Computed values

We ran DFT (PBEsol) on NZr2 (111) (P42/mnm) and found that its E_surf is 2.2 J/m².
We ran RPA, on RPBE's structures on the (0001) surface of KCu4As2 (R-3m) (sites: 1) (remark: relaxed again to a volume 9% larger than its try's) and found that its RPA adsorption energy of H is -0.08 eV.
When CaSb2Te4 (R-3m) is calculated with hybrid DFT (HSE06), the theoretical Eg (direct) is 0.87 eV.
When Ag2LaRbSb2 (P-3m1) is calculated with r2SCAN+rVV10, the V/N is 30 Å3/atom.
When F12P4Pd (321) (I-43m) is calculated with r2SCAN+rVV10, the E_surf is 0.1 J/m².
When SeOF2 (Pca21) is calculated with r2SCAN+rVV10, the mass density is 3.59 g/cm^3, the energy above the lowest-energy combination of other phases is -40 meV per atom and the crystal binding energy relative to isolated atoms is 3.30 eV atom⁻¹.
When AsCaPt3 (P4/nmm) is calculated with DFT (r2SCAN), the total magnetic moment per atom is 0.0 Bohr magnetons per atom.
We ran DFT (r2SCAN) on Ba5Pd3 (110) (C2/m) and found that its work function φ is 2.2 eV.
When Ba3BiO8Sb (R3m) (nonmagnetic calculation) is calculated with r2SCANh, the theoretical band gap Eg is 3.1 eV.
We ran DFT (r2SCAN) on andalusite (Al2O5Si) and found that its bulk modulus B is 159 GPa. Experiment gives it a bulk modulus of 161.96 GPa (andalusite, single crystal, 298 K, adiabatic, Hill average from single-crystal elastic constants, Brillouin scattering).
When interstitial Cl in MgHg3Te4 (P-43m) is calculated with r2SCAN+rVV10, the single-atom chlorine binding energy in the host is -0.02 eV, the lattice volume expansion due to a single chlorine interstitial is 15.1 Å3 and the Δμ_tot of the cell upon incorporation of a single Cl atom is 1 Bohr magnetons.
When AgAlMg2S4 (Pmn21) is calculated with DFT (r2SCAN), the m*_DOS,e is 0.27 m₀, the valence-band DOS effective mass is 5.48 m₀, the smallest splitting between the lowest and next conduction bands near the conduction band minimum is 1.07 eV, the m*e along the lightest axis is 0.26 m₀, the heaviest principal electron mass is 0.29 m₀ and the energy of the lowest opposite-spin conduction state above the conduction band minimum is 0.00 eV.
When N3ScZr2 (P63mc) is calculated with DFT (r2SCAN), the mass density is 6.30 g/cm^3, the energy above the lowest-energy combination of other phases is 5 meV per atom, the crystal binding energy relative to isolated atoms is 7.01 eV atom⁻¹ and the DOS at the Fermi level is 0.13 per eV per atom.
We ran DFT (r2SCAN) on Al3InSb4 (P-43m) and found that its bulk modulus B is 53 GPa.
When Mn3O7Zn (R-3) is calculated with DFT (r2SCAN), the E_form is -1.9 eV atom⁻¹.
When Mg2O3Zn (Cmc21) is calculated with hybrid DFT (HSE06) (remark: or more), the smallest HSE06 direct gap between the first and second conduction bands near the band edge is 3 eV.